LuScIr₂ [Fm-3m, No. 225] / DFT (r2SCAN) / volume: 17.6 Å³ per atom
NaVO₃ [Cc, No. 9] / DFT (r2SCAN) / energy above competing phases: 60 meV/atom
LuCd₃ [Cmcm, No. 63] / DFT (r2SCAN) / phonon-limited resistivity at 300 K along the best direction in r2SCAN: 11.17 μΩ cm
KNa(N3)2 [I422] / DFT (r2SCAN) (remark: without LO-TO splitting) / highest zone-center phonon: 2113 cm⁻¹
CsHfF₅ [Cm, No. 8] / HSE06, on the structure from r2SCAN / electronic permittivity in HSE06: 2.26
La₂Ni₂I [P2₁/m, No. 11] / DFT (PBEsol) / phonon-limited resistivity at 300 K: 118.6 μΩ cm
HgPb₂ [I4/mmm, No. 139] / isotropic Eliashberg theory in PBEsol / superconducting temperature by isotropic Eliashberg theory: 3.3 K
Rb₃V₅O₁₄ [P31m, No. 157] / r2SCAN+rVV10 / magnetic moment: 0.00 μB per atom
InGa3TeSe3 [R3m] / hybrid DFT (HSE06) / calculated least direct gap: 1.45 eV
LiMgCdIn [F-43m, No. 216] / DFT (r2SCAN) / volume: 20.5 Å³ per atom
CaMnNiGe₂ [P4/nmm, No. 129] / DFT (r2SCAN) / magnetic moment: 0.00 μB per atom
LiBS₂ [I-42d, No. 122] / DFT (r2SCAN) / depth of absorption at 30.4 nm by TDDFT: 201.0 nm / depth of absorption at 58.4 nm by TDDFT: 13.6 nm / reflectance at 30.4 nm by TDDFT: 0.32 % / reflectance at 58.4 nm by TDDFT: 15.9 % / depth of absorption at 30.4 nm over that at 58.4 nm: 14.8
ZnSnAs₂ [P-4m2, No. 115] / DFT (r2SCAN) / magnetic moment: 0.00 μB per atom
Au₂BrCl [Pmma, No. 51] / a fit to the RPA's screening (on r2SCAN's bands) / inverse range of the screening: 1.25 Å⁻¹
K₂Th₂P₃F [P-6m2, No. 187] / DFT (r2SCAN) / static dielectric constant: 21.6
NaLi₂TaS₄ [I-42m, No. 121] / DFT (r2SCAN) / electronic permittivity: 3.92 / lowest optical vibration at Γ: 88 cm⁻¹ / highest vibration at Γ, with the longitudinal shift: 455 cm⁻¹ / mean frequency of the polar vibrations: 185 cm⁻¹
LiCo₂Ge [Fm-3m, No. 225], compare: mixture / RPBE against the same mixture / energy in RPBE above the mixture of its competing phases: 48 meV per atom
FeGa₄As₄Se [Cm, No. 8] / r2SCAN+rVV10 / density-of-states mass of the electrons: 2.44 mₑ / electron mass in the lightest direction: 1.05 mₑ / electron mass in the heaviest direction: 14.84 mₑ / electrons' distance to the next band at their edge: 0.30 eV / density-of-states mass of the holes: 0.92 mₑ / hole mass in the lightest direction: 0.23 mₑ
Mn₃GeSeS₃ [R3m, No. 160] / hybrid DFT (HSE06) / calculated band gap: 0.53 eV
BiSn₃Se₄Br [Cm, No. 8] / r2SCAN+rVV10 / lowest optical vibration: 39 cm⁻¹ / highest vibration at Γ, with the longitudinal shift: 169 cm⁻¹
LiCu2S2 [P-4m2] / DFT (r2SCAN) / formation energy: -0.61 eV per atom
NaPtSb [F-43m, No. 216] / DFT (r2SCAN) / share of sunlight that a flat surface absorbs: 29 % / plasmonic quality −ε1/ε2 at 633 nm: 2.36 / reflectance at 633 nm: 79 % / transmittance of daylight through a film 10 nm thick: 64 %
ThGeTe₄ [Cmc2₁, No. 36] / a calculation of effective masses (r2SCAN on HSE06+D3's structure, without spin-orbit coupling) / hole mass in the lightest direction: 1.04 mₑ / hole mass in the heaviest direction: 1.31 mₑ / holes' distance to the next band at their edge: 0.25 eV / electrons' least distance to the next band, among the states near their edge: 0.00 eV / holes' least distance to the next band, among the states near their edge: 0.17 eV
Sr4BN3F2 [R-3m] / hybrid DFT (HSE06) / calculated band gap: 2.70 eV